Formula	Space group	Functional	Result
intermetallic Rh$_2$CdCu$_3$	Cmmm, No. 65	PBEsol+DMFT	largest lasting moment of a d shell in the paramagnet 0.194 μB; largest instantaneous moment of a d shell 1.156 μB; mass enhancement of the quasiparticles 1.233
Pd2CoAu	P4/mmm	GGA-PBEsol	lattice constant a 2.745 Å; lattice constant c 7.566 Å; density 13.66 g/cm³; mean distance to the nearest neighbour 2.618 Å